compound	space group	case	theory	remark	result
ordered Ba1.5Sr0.5ZnWO6	R3m, #160	substitutional Ho impurity at the Sr site	r²SCAN with HSE06 band edges	further charges may be stable	zero-phonon line (ZPL) for hole capture at q = 0 3.69 eV; reorganisation energy λ for hole capture by a centre of charge 0 0.85 eV; mean phonon energy of the q → q + 1 hole-capture transition with q = 0 76 meV; Huang–Rhys factor (lower bound) for hole capture in the 0 charge state 11.2; crossing-point barrier for nonradiative multiphonon hole capture by the center in charge state 0 2.35 eV; free-to-bound emission peak (radiative hole capture, initial q = 0) 2.83 eV
SrMg2P2	P-3m1	(10-12) surface, ending in half a plane of Sr over Mg, from the bulk band edges	HSE06	-	ionization energy 3.68 eV
α-Al2O3	R-3c	Ga on Al's site next to a vacancy of O	r2SCAN	-	metastable trap level E_t − E_v (+2/+1) 2.35 eV; metastable trap level E_t − E_v (+1/0) 2.42 eV
monoclinic ZrO2	P21/c, #14	substitutional Nb impurity at the Zr site next to a substitutional Ga impurity at the Zr site	r2SCAN	-	trap level E_t − E_v (0/−1) 3.50 eV; trap level E_t − E_v (−1/−2) 3.89 eV
AgCuHgGeS4	I-4, #82	(103) slab, S-terminated, with Ge beneath, from the bulk band edges	r2SCAN	-	ionization energy 5.46 eV
NaPbB5O9	P21/c	O vacancy, site 4e at 0.43 0.63 0.73	r²SCAN with HSE06 band edges	further charges may be stable	trap level E_t − E_v (+2/0) 3.31 eV; trap depth E_c − E_t (+2/0) 2.64 eV
Ca3AlP3	Pnma, #62	Al vacancy	r²SCAN with HSE06 band edges	further charges may be stable	number of unpaired spins in charge state +3 0.00; number of unpaired spins in charge state +2 1; number of unpaired spins in charge state -2 1; number of unpaired spins in charge state -3 0.00
Zr3ON	R-3, #148	(10-11) slab, Zr-terminated, with O beneath	r2SCAN	-	surface energy σ 1.88 J m⁻²
Ba3SiS5	Pnma, #62	migration of the Ba vacancy, ion charge: 2, path: the easiest	HSE06 on a learned potential's paths	-	E_m 1.03 eV
CrRu6Al5	Cmmm, #65	(010) slab, Ru2Al2-terminated, with CrRu2Al beneath	r2SCAN	-	outward displacement of the outermost Ru atoms relative to the slab centre -0.05 Å; outward displacement of the outermost Al atoms relative to the slab centre -0.02 Å
Bi2TeO6	Cmce, #64	(001) slab, terminated by a half layer of O, with O beneath, from the bulk band edges	r2SCAN	-	conduction band minimum below the vacuum level 5.20 eV
BaGe(AsO4)2	C2/m	(001) surface, ending in half a plane of Ba over O, from the bulk band edges	HSE06	-	conduction band minimum below the vacuum level 0.25 eV
Ca0.257Ba0.743F2	Fm-3m, #225	random solid solution	r2SCAN	-	heat of mixing 38.5 meV per atom; regular-solution interaction parameter 0.605 eV per shared site; ρ 4.58 g/cm3; (V − V_Vegard)/V_Vegard 0.8 %
LaSc0.75Rh0.25O3	Pnma	random alloy	HSE06	-	calculated band gap with SOC 3.43 eV
yttrium aluminium monoclinic (Y4Al2O9)	-	substitutional Zr impurity at the Y site, 4e site at (0.28, 0.09, 0.81), most favorable growth conditions for the defect	r²SCAN with HSE06 band edges	-	defect formation energy with E_F halfway between the VBM and CBM -0.97 eV
MnPd4	I4/m, #87	(101) slab, Mn-terminated, with Pd beneath and, on the other side, Pd-terminated, with Pd, Pd and Pd beneath	r2SCAN	-	average surface formation energy 1.83 J m⁻²; mean tensile surface stress averaged over in-plane directions 1.3 N/m